First-principles data

Q: What does r2SCAN+rVV10 give for Mo2Te3S (P63/mmc)?
A: The theoretical density is 6.99 g cm⁻³, the signed distance to the hull of all other phases (positive above) is 17 meV per atom and the cohesion energy is 4.23 eV per atom.

Task: estimate the r2SCAN+rVV10 result for monoclinic NdAgThTe$_{4}$ (P2/m, No. 10).
Answer: theoretical density 6.68 g cm⁻³ and signed distance to the hull of all other phases (positive above) 73 meV per atom

Task: estimate the r²SCAN result for BaW24Al4B24As2 (P-42m).
Answer: theoretical density 13.08 g cm⁻³, cohesion energy 6.96 eV per atom and density of states at the Fermi level 0.276 per eV per atom

Task: estimate the r2SCAN+rVV10 result for orthorhombic BaAgInSe$_{3}$ (Cmcm, No. 63).
Answer: theoretical density 6.38 g cm⁻³, signed distance to the hull of all other phases (positive above) 86 meV per atom and cohesion energy 3.78 eV per atom

Task: estimate the DFT-LDA result for tetragonal KCa$_{2}$Y$_{2}$ZrSb$_{2}$Te$_{2}$Cl (P4/nmm, No. 129).
Answer: theoretical density 5.05 g cm⁻³, signed distance to the hull of all other phases (positive above) 47 meV per atom and density of states at the Fermi level 0.35 per eV per atom

Task: estimate the r²SCAN result for trigonal MgHfTiRu$_{3}$ (P3m1, No. 156).
Answer: theoretical density 10.03 g cm⁻³, signed distance to the hull of all other phases (positive above) 72 meV per atom, cohesion energy 5.81 eV per atom and density of states at the Fermi level 0.66 per eV per atom

Task: estimate the r2SCAN+rVV10 result for monoclinic GeTa$_{2}$O$_{6}$ (Cc, No. 9).
Answer: theoretical density 7.84 g cm⁻³, signed distance to the hull of all other phases (positive above) 22 meV per atom and cohesion energy 6.94 eV per atom

Task: estimate the r²SCAN result for cubic Sc$_{8}$Pt$_{24}$B (Pm$\bar{3}$m, No. 221).
Answer: theoretical density 16.33 g cm⁻³, signed distance to the hull of all other phases (positive above) -1 meV per atom, cohesion energy 6.41 eV per atom and density of states at the Fermi level 0.52 per eV per atom

Task: estimate the HSEsol result for Cd15Zn16AlPTe31 (P1).
Answer: theoretical density 5.75 g cm⁻³ and signed distance to the hull of all other phases (positive above) 28 meV per atom

Task: estimate the r²SCAN result for rhombohedral GeSi$_{2}$N$_{4}$ (R$\bar{3}$, No. 148).
Answer: theoretical density 3.99 g cm⁻³, signed distance to the hull of all other phases (positive above) -4 meV per atom and cohesion energy 5.54 eV per atom

Q: What does r²SCAN give for trigonal Ni$_{2}$Co$_{3}$Te$_{8}$ (P$\bar{3}$m1, No. 164)?
A: The theoretical density is 7.90 g cm⁻³, the signed distance to the hull of all other phases (positive above) is 28 meV per atom, the cohesion energy is 3.37 eV per atom and the density of states at the Fermi level is 0.40 per eV per atom.

Q: What does r2SCAN+rVV10 give for rhombohedral RbHfON (R3m, No. 160)?
A: The theoretical density is 8.00 g cm⁻³, the signed distance to the hull of all other phases (positive above) is 109 meV per atom and the cohesion energy is 5.92 eV per atom.